Calculated properties

reaction Ru(cymene)(chd)* → Ru(chd)* + cymene* on Ru(10-15) precovered with 5.9 NH per nm², 1.69 nm² cell, chd: 1,3-cyclohexadiene, cymene: p-cymene
functional: RPBE//rev-vdW-DF2
remark: the barrier may be far too high, as the path may not begin at the reactant's lowest pose; the layer rearranges into a higher form than its reference, and a lower one may exist; the search may have missed a lower arrangement of the layer
E$_{TS}$ − E(gas-phase reactant): 2.56 eV

the reaction HI* → H* + I* on Rh(111) precovered with 1.9 (EtCp) per nm², 1.57 nm² cell
functional: RPBE//rev-vdW-DF2
remark: any barrier to entering the layer is left out; the saddle is mainly another motion than the bond's breaking
E$_{TS}$ − E(gas-phase reactant): 0.29 eV

surface reaction HCOOH* → HCO* + OH* on the (110) facet of Mo precovered with 2.3 acac nm⁻², 1.75 nm² cell, acac: acetylacetonate
functional: optB88-vdW//rev-vdW-DF2
remark: the same calculation in rev-vdW-DF2 missed its lab check on clean surfaces' barriers; the layer has a lower arrangement that the search missed; any barrier to entering the layer is left out
E$_{TS}$ − E(gas-phase reactant): -0.64 eV

reaction Ir(cod)(Cp)* → Ir(cod)* + (Cp)* on Ir(211) precovered with 7.7 NH per nm², 1.82 nm² cell, cod: 1,5-cyclooctadiene
functional: r2SCAN+rVV10//rev-vdW-DF2
remark: the same calculation in rev-vdW-DF2 missed its lab check on clean surfaces' barriers; a lower path may have been missed; DFT didn't follow the whole path
E$_{TS}$ − E(gas-phase reactant): 0.55 eV